- In2TaNbP4Cl4, 2D slab: HSE06@PBE (remark: doubtful) ionization potential 6.31 eV
- Si3Ge2Sn [P3m1, No. 156], ε = +1% along [0001], all other strain components zero: PBE density of states within about 0.2 eV of the Fermi level 0.074 states/eV per atom, energy relative to the unstrained cell 1.033 meV/atom, uniaxial stress, positive in tension 1.399 GPa
- Sc2YN3 [I4/mmm]: PBE elastic constant C44 142.2 GPa
- MgPb2TeO6 [Fm-3m, No. 225], (001) biaxial strain, ε = +1.5%: PET-OMAD-S (machine-learned potential) energy relative to the unstrained cell 4.089 meV/atom, mean in-plane stress, positive in tension 3.237 GPa
- cubic Ag2O [Pn-3m, No. 224]: PBEsol density 7.394 g/cm³, mean distance to the nearest neighbour 2.037 Å, lattice constant a 4.704 Å, mean distance from the Ag site to its 2 nearest neighbours 2.037 Å [measured: density = 7200 kg/m³, a = 4.74 Å (C3 (cuprite type), diffraction)]
- Li2AuGe [F-43m], on the lattice of Li2AuSn: PBEsol density of states within about 0.2 eV of the Fermi level 0.285 states/eV per atom, mean Fermi velocity 8.938 10⁵ m/s
- As4SeS [P-3m1]: rev-vdW-DF2 formation energy -0.05 eV per atom
- InGaZnO4 [R3m, No. 160], +1.5% (0001) biaxial strain, out-of-plane dimension fixed: r²SCAN mean electron effective mass 0.20 electron masses [measured: unstrained InGaZnO4 (amorphous): electron mass = 0.34 m_e]
- Al2AsSb [P-4m2, No. 115]: PBE+D3(BJ) bulk modulus 62 GPa
- LiBaAs [P-6m2, No. 187], +2.4% (0001) biaxial strain, out-of-plane dimension fixed: GW (G0W0 from PBEsol) theoretical smallest direct gap 1.000 eV
- Hf3ZrO8 [C2/m, No. 12]: HSE06@PBE theoretical band gap 5.79 eV
- Ag9InSnSb [P4mm]: PBE lattice constant a 4.237 Å, lattice constant c 12.98 Å, density 9.450 g/cm³, mean distance to the nearest neighbour 2.995 Å, shortest distance from Ag to its first shell of neighbours 2.993 Å, longest distance from Ag to its first shell of neighbours 3.071 Å
- Sc2GeHfO6 [R-3, No. 148], under an applied pressure of 3 GPa: r2SCAN+rVV10 volume 12.9 Å³ per atom
- Fe3NiP4 [Pm, No. 6]: revTPSS volume 11.1 Å³ per atom
- In4TeSe2S [P3m1, No. 156]: PBE+D3(BJ) (remark: doubtful: the gap is so narrow that the bands may be inverted) hole mass (harmonic mean over directions) 0.098 m_e
- cubic SrHfO3: SCAN mean electron effective mass 0.49 electron masses